substrate-free HfO2 film with a thickness of 6 cation layers, cut parallel to the (111) plane of the polar Pca21 crystal, P along c, 1 × (+OH⁻ positive face, +H⁺ negative face), 2 Al-for-Hf substitution and 1 V_O per 45 Å² surface cell, dopants in the first cation layer at the P-head face
functional: r²SCAN on r²SCAN+rVV10 geometries
remark: not checked against measurements; includes a lasting rearrangement of the host; sensitive to the arrangement of H
ΔE_vac(doped) − ΔE_vac(undoped) with ΔE_vac taken as positive minus negative polar face: 0.30 eV

nitrogen vacancy with added fluorine near the interface between Si2N2O and (001) silicon, 0.2 Å from interface 1 on the Si side
functional: TASK
remark: one site in one model; one charge is only metastable; the same calculation in HSE06 missed its lab check
trap energy ET − EV for the +2/+1 transition, referenced to the Si valence band: -0.11 eV
trap energy ET − EV for the +2/0 transition, referenced to the Si valence band: -0.14 eV
trap energy ET − EV for the +1/0 transition, referenced to the Si valence band: -0.17 eV
trap energy ET − EV for the 0/-1 transition, referenced to the Si valence band: 1.48 eV
trap energy ET − EV for the 0/-2 transition, referenced to the Si valence band: 1.45 eV
trap energy ET − EV for the -1/-2 transition, referenced to the Si valence band: 1.42 eV

non-crystalline Ga-Zn oxide of metal composition Ga:Zn = 5:1, O atom (bonded to 2 Ga and 1 Zn; 3.00 Å from the defect) at an O vacancy with one H 2.1 Å away (charge -1; as H on metal; the missing O was bonded to 3 Ga; the metals nearest to the vacant site are Ga at 1.5 Å, Ga at 1.7 Å, Ga at 2.5 Å, Ga at 3.5 Å and Zn at 3.5 Å)
functional: r2SCAN
remark: not checked against measurements; a learned potential made the glass; metals trap two of the electrons; without the cell's charged background, about 0.2 eV higher per unit of positive charge; with the core hole its sign may differ
initial-state O 1s core-level binding energy shift relative to the O average in the defect-free film: -0.36 eV
O 1s binding energy shift in the initial-state approximation, relative to the same atom without the defect: -0.42 eV

hydroxylated bixbyite In2O3(111), with 3.4 bridging OH per nm², C atom (in C2F3O2; bonded to 2 O and C) of the adsorbed product of the step OH* + CF3COOH → O2CCF3* + H2O, coverage 0.56 per nm²
functional: r²SCAN+rVV10
remark: the product may have lower forms
min. C-O bond distance: 1.24 Å
distance from C to its farthest bonded O neighbor: 1.25 Å
length of the C–C bond: 1.55 Å
height relative to the topmost heavy atom of the surface before adsorption: 1.0 Å

bare α-Al2O3(1-102), Cl atom (bonded to Hf) of intact adsorbed HfCl4, coverage 0.82 per nm²
functional: PBEsol ΔSCF on r²SCAN+rVV10 geometries
remark: its lab check passed, but had no case like this
Cl 2p3/2 BE (vs. E_vac of the adsorbate-free surface, one-point calibration to experiment): 203.52 eV

wurtzite GaN (P63mc), Ca on Ga's site next to Fe on Ga's site, charge 0, spin 2, about Cs symmetry, nucleus: N with 1 Fe at 1.82 Å, 2 Ga at 1.96 Å and 1 Ca at 2.28 Å, 1.82 Å from the atom with the most spin
functional: DD-PBE0 on HSE06 geometries
isotropic hyperfine parameter A_iso of ¹⁴N: 3.11 MHz
axial part b of the ¹⁴N hyperfine interaction (A∥ = a_iso + 2b): -3.35 MHz
e²Qq/h (¹⁴N): 2.23 MHz
Voronoi spin population of the atom: -0.024 electrons

non-crystalline In-Zn oxide of metal composition In:Zn = 1:2, interstitial H (charge 0; as H on metal; nearest metals Zn at 1.7 Å, In at 2.2 Å, Zn at 2.3 Å, Zn at 2.7 Å and In at 3.2 Å)
functional: HSE06
remark: not checked against measurements; a learned potential made the glass; the structure isn't a minimum in HSE06
ΔE vs. mean of neighbouring charge states (positive if this form is never stable, hydride at -1 only): 2.47 eV

rock salt ZnO with Mn on 8.33% of the cation sites, stress-free, one quasi-random Zn44Mn4O48 cell
functional: PBEsol
remark: the same calculation in r2SCAN+rVV10 missed its lab check; a structure has almost no gap, so the k-mesh may be too coarse
energy relative to the wurtzite phase: 208.9 meV per formula unit

2H-AlN, Ga_Al–Vac_Al center, charge 0, spin 3/2, about Cs symmetry, nucleus: N with 3 Al at 1.86 to 1.88 Å, with the most spin, mean of 2 alike
functional: r²SCAN on HSE06 geometries
e²Qq/h (¹⁴N): 4.55 MHz
Voronoi spin population of the atom: 0.687 electrons

Al3Ru2 (No. 139), site-exchange disorder, LRO parameter η = 0.00 (η = 1 perfectly ordered, η = 0 random), spins initialized parallel
functional: PBEsol
remark: the lattice partly rebuilt itself on relaxing; a cell changed shape, which a film might not allow; relaxed without spin
typical nearest-neighbor distance d(Ru–Ru): 2.70 Å
typical shortest Ru–Al distance for each Ru atom: 2.50 Å
typical nearest-neighbor distance d(Al–Al): 2.63 Å

bare Mo(110), band of the symmetric N-C stretch of CH3 bonded to N (one mode per cell) at the reacting site before the step NMe2* → MeN=CH2* + H* (earlier: NMe2 is adsorbed alone), 1.1 nm² cell
functional: r²SCAN+rVV10
average length of the stretching bonds: 1.470 Å
bond-projected interatomic force constant in Cartesian coordinates: 17.6 eV/Å²

NbSi2 (No. 180), iridium diffusion via vacancies, Nb-site substitutional–vacancy pair, vacancy also on the Nb site
functional: r2SCAN
remark: this method missed its lab check; an upper bound
extrinsic diffusion activation energy (fixed vacancy concentration): 4.56 eV

α-cristobalite SiO2(101) with 4.9 single silanols per nm², band of the skeletal bend at CH bonded to two C and Ir (mixed with the antisymmetric Ir-C stretch of CH bonded to two C and Ir; the 2nd highest in wavenumber of 4 such; 2 modes per cell) at the reacting site after the step O-H* + Ir(MeCp)(chd) → O-Ir(chd)* + MeCpH (chd = 1,3-cyclohexadiene), 1.6 nm² cell
functional: PBEsol
remark: not checked against measurements; the product may have lower forms; less sure, as it couples to atoms that were held
IR intensity per cell with the field normal to the surface: 0.1 km/mol

gaseous AuCl(N2), name: chloro(dinitrogen)gold
functional: binary-encounter-Bethe (BEB) theory on G0W0 levels//ωB97X-D3(BJ)
remark: not checked against measurements
total ionisation cross section σ_ion for 100 eV electrons: 12.5 Å²
total ionisation cross section σ_ion for 200 eV electrons: 10.2 Å²
total ionisation cross section σ_ion for 500 eV electrons: 6.14 Å²
total ionisation cross section σ_ion for 1000 eV electrons: 3.76 Å²

amorphous In-Ga oxide (In:Ga = 3:1), O atom (bonded to 1 In and 2 Ga; 3.20 Å from the defect) at interstitial H (charge +1; as a hydroxyl; nearest metals In at 2.6 Å, In at 2.6 Å, In at 2.6 Å, In at 2.8 Å and In at 3.2 Å)
functional: LAK on r²SCAN geometries
remark: such values missed their lab check; a learned potential made the glass; includes a lasting rearrangement of the glass
C_Q(¹⁷O): 4.96 MHz

the reaction Ru(cyclo[C(CH(CH3)2)CHCHC(CH2)CHCH])* → Ru* + cyclo[C(CH(CH3)2)CHCHC(CH2)CHCH]* on Ru(0001)
functional: harmonic transition-state theory on r²SCAN+rVV10//rev-vdW-DF2
remark: the same calculation in rev-vdW-DF2 missed its lab check on barriers; an adsorbate's ring lies on the surface, and has nearly left its metal
log10 of the rate constant of the forward reaction in s⁻¹ at 200 °C: 8.9
log10 of the rate constant of the forward reaction in s⁻¹ at 300 °C: 9.6
log10 of the rate constant of the forward reaction in s⁻¹ at 400 °C: 10.0

amorphous In-Ga-Zn oxide (In:Ga:Zn = 2:1:3), O atom (bonded to 1 In, 1 Ga and 2 Zn; 2.73 Å from the defect) at an O vacancy (charge 0; the missing O was bonded to 2 In and 1 Zn; nearest metals In at 2.0 Å, Zn at 2.3 Å, In at 2.6 Å, Zn at 2.6 Å and In at 3.0 Å)
functional: HSE06 on r²SCAN geometries
remark: such values missed their lab check; a learned potential made the glass; it may ionize in a larger cell
C_Q(¹⁷O): -2.25 MHz

hydroxylated hexagonal La2O3(0001) (10.0 OH/nm²), surface O atom (bonded to 3 La, and to Zr of the adsorbate; 0.9 Å below the adsorbate-free surface's top heavy atom) beside the adsorbed product of the step O-H* + ZrCl4 → O-ZrCl3* + HCl, areal coverage of 0.83 per square nanometer
functional: PBEsol ΔSCF on r²SCAN+rVV10 geometries
remark: its lab check passed, but had no case like this; one of several forms of this termination; the surface is metastable, as it has a lower form; the product may have lower forms; a little less sure, as it converged slowly
O 1s BE (vs. E_vac of the adsorbate-free surface, one-point calibration to experiment): 533.33 eV

rutile GeO2, W_Ge defect, charge +1, spin 1/2, about D2h symmetry, nucleus: Ge with 6 O at 1.87 to 1.94 Å, 3.47 Å from the atom with the most spin, mean of 4 alike
functional: DD-PBE0 on HSE06 geometries
⁷³Ge quadrupolar coupling constant: 18.6 MHz
Voronoi spin population of the atom: 0.005 electrons

monoclinic HfO2 (P21/c), Ca on Hf's site next to Ti on Hf's site, charge -1, spin 1/2, about C1 symmetry, nucleus: Ti with 6 O at 1.84 to 2.16 Å, part of the defect, 2.78 Å from the atom with the most spin
functional: r²SCAN on HSE06 geometries
remark: not checked against measurements; this charge is never the stable one
e²qQ/h of ⁴⁷Ti: -20.7 MHz

Al(EtCp) adsorbed on Al-terminated Ni2Al3(10-11)
functional: optB88-vdW//rev-vdW-DF2
remark: the same calculation in rev-vdW-DF2 missed its lab check on binding energies
harmonic Gibbs free energy of adsorption at 10 Pa and 200 °C: -0.57 eV
harmonic Gibbs free energy of adsorption at 10 Pa and 300 °C: -0.30 eV
harmonic Gibbs free energy of adsorption at 10 Pa and 400 °C: -0.04 eV

near-interfacial V_O defect with one H atom added, a-La2O3 on a-SiO2, 3.1 angstroms inside the La2O3 (amorphous) from interface 1
functional: HSE06
remark: one site in one model
net spin moment of the cell at charge -1: 0.00 Bohr magnetons
shortest bond length of the H atom, to La, charge state -1: 2.369 Å
q_IAO(H), charge state -1: -0.31 e
largest atomic Hirshfeld spin population, on La, charge state -1: 0.13 Bohr magnetons

zinc-blende ZnSe (F-43m), In on Zn's site next to N on Se's site, charge 0, C3v symmetry, local vibrational mode: the 2nd highest of 2, 2-fold degenerate
functional: r2SCAN
vibrational frequency in the harmonic approximation: 513 cm-1
ω_harm (64-site cell, 1 k-point): 516 cm-1
localised-mode wavenumber in the harmonic approximation for ¹⁵N rather than ¹⁴N on the defect's N site: 497 cm-1

As2GaIn, knocked-on arsenic atom, CuAu-ordered zinc blende lattice, site with 2 Ga and 2 In neighbours, 144-atom simulation cell at 0 K, recoil launched about 3° from [-1-1-1] and 2° from the nearest bond direction, its line passing 0.1 Å from the In atom 2.6 Å in front
functional: r²SCAN molecular dynamics
max. PKA displacement (E_PKA = 6.91 eV): 0.90 Å
max. PKA displacement (E_PKA = 8.29 eV): 0.97 Å
max. PKA displacement (E_PKA = 9.95 eV): 1.01 Å
max. PKA displacement (E_PKA = 10.9 eV): 1.11 Å
max. PKA displacement (E_PKA = 11.9 eV): 1.22 Å